Within PBEsol+DMFT, Fe5Co2Ni (P4_2/mmc) is found to have a largest lasting magnetic moment of any d shell in the paramagnetic regime of 2.185 μ_B and a largest instantaneous d-electron local moment of 2.544 μ_B.
Within PBEsol+DMFT, Mn2FeAl3 (P4/mmm) (-1% biaxial strain in the (001) plane) is found to have a largest lasting magnetic moment of any d shell in the paramagnetic regime of 2.113 μ_B and a largest instantaneous d-electron local moment of 2.658 μ_B.
Within PBEsol+DMFT, KFe2S2 (I4/mmm) is found to have a largest lasting magnetic moment of any d shell in the paramagnetic regime of 0.262 μ_B, a largest instantaneous d-electron local moment of 1.823 μ_B and a quasiparticle mass renormalisation of 1.419.
Within PBEsol+DMFT, VSi3C4 (R3m) is found to have a largest lasting magnetic moment of any d shell in the paramagnetic regime of 0.320 μ_B, a largest instantaneous d-electron local moment of 1.702 μ_B and a quasiparticle mass renormalisation of 1.241.
Within PBEsol+DMFT, Fe5Al6 (Immm) (+1% biaxial strain in the (010) plane, other dimensions held) is found to have a largest lasting magnetic moment of any d shell in the paramagnetic regime of 1.685 μ_B, a largest instantaneous d-electron local moment of 2.164 μ_B and a quasiparticle mass renormalisation of 2.852.
Within PBEsol+DMFT, CuAlF6 (P3) is found to have a largest lasting magnetic moment of any d shell in the paramagnetic regime of 1.802 μ_B and a largest instantaneous d-electron local moment of 1.849 μ_B.
Within PBEsol+DMFT, Mn3CoSn4 (P4/mmm) is found to have a largest lasting magnetic moment of any d shell in the paramagnetic regime of 3.132 μ_B and a largest instantaneous d-electron local moment of 3.353 μ_B.
Ti2S (P63/mmc) (on the lattice of Hf2S) was studied in PBEsol+DMFT, where its largest lasting magnetic moment of any d shell in the paramagnetic regime equals 0.210 μ_B, its largest instantaneous d-electron local moment equals 1.654 μ_B and its quasiparticle mass renormalisation equals 1.300.
NbRuCoGa (F-43m) was studied in PBEsol+DMFT, where its largest lasting magnetic moment of any d shell in the paramagnetic regime equals 0.661 μ_B, its largest instantaneous d-electron local moment equals 1.670 μ_B and its quasiparticle mass renormalisation equals 1.909.
LaMnNP (P4/nmm) (+3% biaxial strain in the (001) plane, other dimensions held) was studied in PBEsol+DMFT, where its largest lasting magnetic moment of any d shell in the paramagnetic regime equals 1.094 μ_B, its largest instantaneous d-electron local moment equals 2.162 μ_B and its quasiparticle mass renormalisation equals 2.422.
Ru3Co2 (I4/mmm) was studied in PBEsol+DMFT, where its largest lasting magnetic moment of any d shell in the paramagnetic regime equals 0.569 μ_B, its largest instantaneous d-electron local moment equals 1.588 μ_B and its quasiparticle mass renormalisation equals 1.684.
Within PBEsol+DMFT, CuOF (C2/m) (on the lattice of AgOF) is found to have a largest lasting magnetic moment of any d shell in the paramagnetic regime of 0.002 μ_B and a largest instantaneous d-electron local moment of 0.224 μ_B.